Simulation summary

Crystal	Case	Method	Remark	Minimum segregation energy over all sites, relative to an interstitial site in bulk Mo (negative if bound) [eV]
H in bcc Mo at the Σ = 3 symmetric tilt boundary, GB plane (112), rotation axis [1-10]	A = 0.73 nm² per solute	r2SCAN	this method missed its lab check	-0.56